amorphous InGaZnO4 (cooled at 3 K/ps), In atom (bonded to 6 O at 2.12 to 2.49 Å), defect-free, quenched sample 1 by r2SCAN with semicore states (remark: such values missed their lab check, which had only other elements; a learned potential made the glass) → ¹¹⁵In quadrupole coupling C_Q (eQV_zz/h) 204 MHz